pyrite-type GeN<sub>2</sub>, Re<sub>Ge</sub>, 1/8 substitution by PBEsol+SOC (remark: doubtful: the moment doesn't fit the electron count, so bands are partly filled on this k-mesh) -> net spin magnetic moment per cell 2.252 Bohr magnetons, largest on-site spin moment 1.678 Bohr magnetons, maximum on-site orbital magnetic moment (absolute value) 0.038 Bohr magnetons
chalcopyrite copper gallium disulfide [I-42d, tetragonal], Pd<sub>Cu</sub>, 1/8 substitution by r2SCAN -> net spin magnetic moment per cell 1 Bohr magnetons, largest on-site spin moment 0.420 Bohr magnetons
Fe<sub>2</sub>P<sub>2</sub>O<sub>7</sub> (iron(II) pyrophosphate) [C2/m, monoclinic], Ge<sub>P</sub>, 1/6 substitution by optB86b-vdW -> net spin magnetic moment per cell 25 Bohr magnetons, largest on-site spin moment 3.724 Bohr magnetons
Ti<sub>2</sub>Cr<sub>2</sub>CN<sub>3</sub> [R-3m, rhombohedral], neutral v<sub>Cr</sub>, supercell of 32 atoms by HISS -> net spin magnetic moment per cell 15.23 Bohr magnetons, largest on-site spin moment 2.602 Bohr magnetons